LaYSe$_3$(001) surface in Pnma, no. 62, Y termination above Se, from the bulk band edges
functional: HSE
EA: 3.85 eV

CoNiAs4 in P2/m, (110) surface, ending in 2 As over CoNi
functional: r²SCAN
outward displacement of the outermost As atoms relative to the slab centre: -0.20 Å

BaAu$_2$Se$_2$(001) surface in I4$_1$/amd, no. 141, Se termination above a half layer of Ba and 2 Au
functional: r2SCAN+rVV10
outward displacement of the outermost Se atoms relative to the slab centre: -0.01 Å

FeSe in P4/nmm
functional: r2SCAN+rVV10
centre-to-centre layer separation in the crystal: 5.50 Å
distance of closest approach between atoms of different layers: 3.76 Å

HfAu$_4$In(001) surface in C2/m, no. 12, a half layer of In termination above Au
functional: r²SCAN
work function: 4.44 eV

Lu$_6$Ge$_4$O$_{17}$(10$\bar{2}$) surface in P2/c, no. 13, O termination above a half layer of O and Lu
functional: r²SCAN
outward displacement of the outermost O atoms relative to the slab centre: 0.01 Å

RbPrTe$_4$(101) surface in P4/nbm, no. 125, Te termination above Te and RbPr, from the bulk band edges
functional: r2SCAN+rVV10
remark: 4f levels left out
EA: 3.40 eV

Al3BC3 in P63cm, interstitial Al
functional: r2SCAN with HSE06 band edges
trap level E$_t$ − E$_v$ (0/1-): 1.85 eV
trap depth E$_c$ − E$_t$ (0/1-): 0.73 eV
trap level E$_t$ − E$_v$ (1-/2-): 2.26 eV
trap depth E$_c$ − E$_t$ (1-/2-): 0.31 eV

BaSi$_2$P$_2$ in P4$_2$mc, no. 105, P-site Se (SeP)
functional: r2SCAN with HSE06 band edges
trap level E$_t$ − E$_v$ (1+/0): 1.30 eV
trap depth E$_c$ − E$_t$ (1+/0): 0.04 eV

C15 YFe$_2$(100) surface in Fd$\bar{3}$m, no. 227, a half layer of Fe termination above Y
functional: r²SCAN
sphere-integrated magnetic moment of the topmost iron atoms: 2.89 Bohr magnetons
sphere-integrated magnetic moment of the topmost yttrium atoms: 0.42 Bohr magnetons

Ca2GeBr6 in P-31m
functional: r2SCAN+rVV10
cell volume per atom: 31.2 A^3/atom

Sc$_5$SiSe$_5$ in C2/m, no. 12
functional: r²SCAN
d$_{NN}$(Sc–Se): 2.66 Å
d$_{NN}$(Sc–Si): 2.66 Å